According to HSE06, a random alloy of Cu2GeSe0.733S2.267 (Imm2) has a gaps to the conduction edge at other points (near k = (0, 1, 0.27)) of 0.52 eV.

At the HSE06 level, a random alloy of Cu3AsS3.583Se0.417 (I-42m) shows a gaps to the conduction edge at other points (near k = (0.02, 0, 0)) of 0.77 eV.